We ran DFT (PBE) on Li₄AgCuSb₂ in R3m (remark: doubtful) and found that its electron effective mass m* is 0.07 m₀.
We ran r2SCAN meta-GGA on SnSiGe2O8 in C2 and found that its electron effective mass m* is 0.53 m₀.
When SnGeSeS₃ in Pm is calculated with optB88-vdW, the electron effective mass m* is 0.47 m₀.
We ran PBE+D3(BJ) on an atomically thin sheet of ZnCd₃Se₄ in I4̄2m (5 layers thick) and found that its electron effective mass m* is 0.14 m₀.
We ran DFT (PBE) on MgZnSe2 in R3m and found that its electron effective mass m* is 0.13 m₀.
We ran r2SCAN+rVV10 on MgSiAsP in I212121 and found that its electron effective mass m* is 0.34 m₀.
When ZrTiN₂Cl₂ in Pmm2 is calculated with DFT (PBE) (remark: doubtful), the electron effective mass m* is 0.44 m₀.
When SnBiSbTe₄ in R3m is calculated with WC (remark: doubtful: the gap is so narrow that the bands may be inverted), the electron effective mass m* is 0.11 m₀.
We ran DFT-LDA on an atomically thin sheet of rhombohedral WS₂ (1-layer slab) and found that its electron effective mass m* is 0.29 m₀.
We ran vdW-DF-C09 on LaLuAl2O6 in R3 and found that its electron effective mass m* is 2.18 m₀.
When Mg₄AsBr₄Cl in P6̄ is calculated with DFT (PBEsol), the electron effective mass m* is 0.25 m₀.
We ran DFT (PBE) on Cs₂Li₂BrCl₃ in P4̄m2 and found that its electron effective mass m* is 0.41 m₀.
When Cs2Te3 in Cmc21 is calculated with PW91, the electron effective mass m* is 0.53 m₀.
When Zn₆Al₃GaO₁₂ in Pm is calculated with DFT-LDA, the electron effective mass m* is 0.27 m₀.
We ran mBJ on In₄SbAsP₂ in P4̄2m and found that its electron effective mass m* is 0.05 m₀.
We ran r2SCAN+D3(BJ) on an atomically thin sheet of BaSnF₄ in P4/nmm (2 layers thick) and found that its electron effective mass m* is 0.44 m₀.